Computed values

Formula; Case; Functional; Remark; Thermochemical threshold energy at 0 K [eV]
gas-phase dissociative ionization e⁻ + NHtBu → (CH3)2CNH + CH3⁺ + 2 e⁻; parent molecule: tert-butylaminyl radical; CCSD(T)//ωB97X-D3(BJ); not checked against measurements; 10.39
gas-phase dissociative ionization e⁻ + MoMeCl → MoCl⁺ + CH3 + 2 e⁻; -; CCSD(T)//ωB97X-D3(BJ); not checked against measurements; 10.45
the gas-phase dissociative electron attachment e⁻ + Ge(NHMe)(NEtMe) → Ge(NHMe)⁻ + NEtMe; -; B2GP-PLYP-D3(BJ)//ωB97X-D3(BJ); "not checked against measurements; a ground state's spin is unsure"; 2.91
gas-phase dipolar dissociation e⁻ + [NbF5]2 → NbF5⁺ + NbF5⁻ + e⁻; -; r²SCAN-D4//ωB97X-D3(BJ); not checked against measurements; 12.61
gas-phase dissociative electron attachment e⁻ + GeMe3(SiH3) → GeMe2(SiH3)⁻ + CH3; -; ωB97M-V//ωB97X-D3(BJ); not checked against measurements; 1.64
gas-phase electron–COS collision process yielding the CO⁺ fragment ion, a neutral S atom and 2 free electrons; -; ωB97M-V//ωB97X-D3(BJ); "not checked against measurements; unsure, as CCSD(T) disagrees"; 17.41
Cl⁻ + SiBr2I⁺ ion-pair channel of gas-phase SiClBr2I under electron impact; -; CCSD(T)//ωB97X-D3(BJ); not checked against measurements; 8.33
gas-phase dissociative ionization e⁻ + AsH(tBu) → AsH + tBu⁺ + 2 e⁻; -; B2GP-PLYP-D3(BJ)//ωB97X-D3(BJ); not checked against measurements; 8.92